Computed values

crystal & space group & case & theory & remark & result \\
\hline
Ca2BN2F & Pnma & Si substituting for B, 1 in 8 & r2SCAN+rVV10 & - & total magnetic moment per cell 1 μ_B; highest spin magnetic moment among all atomic sites 0.151 μ_B \\
TiIn & Pmma & (110)-oriented surface, 10.2 Å film & DFT-LDA & doubtful: it includes the strain energy of another functional's geometry & surface energy per unit area 1.56 J m⁻² \\
Mg$_{4}$Au$_{2}$In & R$\bar{3}$m & (10$\bar{1}$1)-oriented surface, 4.0 Å film & GGA-PBEsol & - & E$_{vac}$ − E$_{F}$ 3.30 eV \\
BaScAgS$_{2}$Se & Cmcm & - & vdW-DF-C09 & - & effective mass of electrons 0.87 m_e \\
In$_{3}$Al$_{2}$N$_{3}$P$_{2}$ & Cm & - & PET-MAD-S 1.6 (machine-learned potential) & - & wavenumber of the lowest-lying optical phonon at the Brillouin zone centre (negative if imaginary) 75.27 cm-1 \\
Pd$_{5}$Se$_{4}$ & P2$_{1}$/c & (010)-oriented surface, 4.6 Å film & HISS & - & calculated E$_{gap}$ 0.00 eV \\
FePt$_{5}$Zn$_{4}$ & P4/mmm & (110)-oriented surface, 7.9 Å film & HSE06 hybrid DFT & - & E$_{vac}$ − E$_{F}$ 4.67 eV \\
Mo$_{2}$As$_{3}$ & P2$_{1}$/m & - & GGA-PBEsol & - & average volume per atom 17.4 A^3/atom \\
Fe$_{3}$Al$_{2}$Ge & P6$_{3}$/mmc & (10$\bar{1}$0)-oriented surface, 12.6 Å film & HSE06 hybrid DFT & - & net spin moment 1.22 μB/atom \\
IrIn$_{2}$ & - & thin (110)-oriented layer, about 9 Å thick, with Sn for the outermost In & GGA-PBEsol & doubtful & density of states within about 0.2 eV of the Fermi energy 0.562 states/eV per atom \\
CuHg$_{2}$GaTe$_{4}$ & I$\bar{4}$2m & point defect $\mathrm{Pb_{Cu}}$, 1 in 4 & r2SCAN meta-GGA & - & unit cell dimension a 6.396 Å; lattice parameter c 12.83 Å; average nearest-neighbor distance at the 4-coordinate dopant site 3.087 Å; relative change in volume per atom 5.120 % \\
Bi$_{2}$Sb$_{4}$SeTe$_{8}$ & Cm & - & PET-OMat-S+D3(BJ) (machine-learned potential) & - & wavenumber of the lowest-lying optical phonon at the Brillouin zone centre (negative if imaginary) 32.34 cm-1 \\
ScAlGe & P4/nmm & (100) surface, 11.6 Å film & PET-MAD-S 1.6 (machine-learned potential) & - & surface energy per unit area 1.25 J m⁻² \\
Sr$_{8}$Sb$_{5}$Te & I$\bar{4}$ & point defect $\mathrm{Ba_{Sr}}$ (site 1 of 2), 1 in 16 & TM & - & density of states within about 0.4 eV of the Fermi energy 0.588 states/eV per atom \\
Cu$_{3}$AsS$_{4}$ & P$\bar{4}$3m & point defect $\mathrm{B_{As}}$, 1 in 4 & r2SCAN meta-GGA & - & unit cell dimension a 5.192 Å; average nearest-neighbor distance at the 4-coordinate dopant site 1.969 Å; relative change in volume per atom -3.792 % \\
Pt$_{5}$In & C2/m & - & GGA-PBEsol & - & density of states within about 0.4 eV of the Fermi energy 0.890 states/eV per atom \\
GaAl$_{2}$PAs$_{2}$ & Immm & (001)-oriented surface, 17.0 Å film & optB88-vdW & doubtful: it includes the strain energy of another functional's geometry & surface energy per unit area 0.79 J m⁻² \\
Ni$_{3}$Cu & C2/m & (010)-oriented surface, 6.2 Å film & HSE06 hybrid DFT & doubtful & E$_{vac}$ − E$_{F}$ 4.21 eV \\
Ba$_{3}$SrTa$_{2}$O$_{9}$ & P$\bar{3}$m1 & point defect $\mathrm{Cs_{Ba}}$ (12-fold site), 11.1% Cs & r2SCAN meta-GGA & - & total magnetic moment per cell 1 μ_B; highest spin magnetic moment among all atomic sites 0.115 μ_B \\
K2TeBr4I2 & I4/m & Bi substituting for Te, 1 in 4 & r2SCAN meta-GGA & - & substitution energy -0.61 eV \\
Ag$_{5}$Al$_{4}$ & I4/mmm & - & HSE06 hybrid DFT & doubtful: it includes the strain energy of another functional's geometry & E$_{form}$ -0.01 eV atom⁻¹ \\
A15 V$_{3}$Ge & - & point defect $\mathrm{Sn_{Ge}}$, 1 in 8 & r2SCAN meta-GGA & - & substitution energy 1.20 eV \\
MgLa$_{2}$ & P4/mmm & (110)-oriented surface, 7.9 Å film & SG4 & doubtful: it includes the strain energy of another functional's geometry & surface energy per unit area 0.83 J m⁻² \\
PbCO$_{2}$Cl & C2/m & (110)-oriented surface, 12.4 Å film & GGA-PBEsol & - & calculated direct gap E$_{g}$,dir 3.075 eV \\
palladium silicide (Pd$_{2}$Si) & P31m & point defect $\mathrm{Ga_{Si}}$ (site 2 of 2), 1 in 9 & HSE06 hybrid DFT & - & substitution energy -0.02 eV \\
NbAu$_{2}$Ag & - & thin (110)-oriented layer, about 8 Å thick, with Li for the outermost Ag & GGA-PBEsol & - & E$_{vac}$ − E$_{F}$ 4.27 eV \\
Sr$_{2}$PdAl & R3m & (11$\bar{2}$0)-oriented surface, 8.7 Å film & r2SCAN meta-GGA & doubtful & density of states within about 0.2 eV of the Fermi energy 0.901 states/eV per atom \\
Ba$_{2}$Zn$_{2}$O$_{2}$SeTe & P3m1 & - & GGA-PBEsol & - & compression modulus 52 GPa \\
Sr2ZnO3 & C2/c & (001) surface, 11.8 Å film & HSE06 hybrid DFT & - & EA 1.85 eV \\
Mg$_{2}$CdZnTe$_{4}$ & R3m & (11$\bar{2}$0)-oriented surface, 9.0 Å film & HSE06 hybrid DFT & - & EA 3.24 eV \\
SrCa$_{3}$Zn & Cm & - & r2SCAN meta-GGA & - & E$_{form}$ -0.08 eV atom⁻¹ \\
PdAu & Pmma & (100)-oriented surface, 4.7 Å film & MS1 & - & density of states within about 0.2 eV of the Fermi energy 0.911 states/eV per atom \\